| Crystal | Space group | Case | Functional | Remark | Result |
|---|---|---|---|---|---|
| tetragonal BaAuSn₃ | #107 | cadmium atom occupying a gold lattice site, 1 of 5 replaced | DFT-PBEsol | doubtful | substitution energy 0.9 eV |
| CdHg3Te4 | R3m | (11-20) surface, 4.6 Å film | DFT-HSE06 | - | computed band gap 2.1 eV |
| Ba15LaBi4Se8 | Pm | - | DFT-r2SCAN | - | lattice constant a 10.39 Å; lattice constant b 10.68 Å; lattice constant c 10.58 Å |
| monoclinic Ta₆Nb₅(001) surface | #12 | 6.2 Å thick film | DFT-PBEsol | - | work function 3.8 eV |
| rhombohedral La₂Rh(112̄0) surface | #166 | 4.2 Å thick film | DFT-r2SCAN | - | density of states within about 0.2 eV of the Fermi level 1.474 states/eV per atom |
| tetragonal PtNi₈(101) surface | #139 | 12.8 Å thick film | DFT-r2SCAN | - | work function 4.6 eV |
| tetragonal YScCu | #107 | - | DFT-r2SCAN | - | density of states within about 0.4 eV of the Fermi level 1.037 states/eV per atom |
| rhombohedral Pt₄BiSb₃As₄ | #146 | - | DFT-r2SCAN | - | reflectance at 589 nm 54.15 %; refractive index at 589 nm 5.125; extinction coefficient at 589 nm 2.682; refractive index at 193 nm 1.482; extinction coefficient at 193 nm 2.322 |
| rhombohedral BaSrPdAl(112̄0) surface | #160 | 11.0 Å thick film | PET-OMat-S (machine-learned potential) | - | surface energy 0.4 J/m2 |
| tetragonal Sc₂ZrAlC | #123 | phosphorus atom occupying a carbon lattice site, 1 of 6 replaced | DFT-r2SCAN | - | density of states within about 0.4 eV of the Fermi level 0.412 states/eV per atom |
| Mg4PdZn2 | R-3m | - | DFT-r2SCAN | - | density of states within about 0.4 eV of the Fermi level 0.310 states/eV per atom |
| ZrCu4Al8 | Immm | neutral Cu vacancy, 26-atom cell | DFT-r2SCAN | - | density of states within about 0.4 eV of the Fermi level 0.310 states/eV per atom |
| monoclinic La₃Au₂Si₄(010) surface | #12 | 8.5 Å thick film | DFT-HSE06 | - | density of states within about 0.2 eV of the Fermi level 0.238 states/eV per atom |
| tetragonal CaPt₂AlSi(100) surface | #129 | 12.4 Å thick film | DFT-HSE06 | - | computed band gap 0.0 eV |
| tetragonal Ir₂Zn₂B | #127 | - | PET-OMat-S (machine-learned potential) | - | elastic constant C44 46.77 GPa; Poisson's ratio (Hill average) 0.342; longitudinal speed of sound in a polycrystal 4.662 km/s; transverse speed of sound in a polycrystal 2.286 km/s; elastic Debye temperature 319.5 K |
| triclinic Pd₁₃Si₂(010) surface | #2 | 12.0 Å thick film | WC | - | work function 4.8 eV |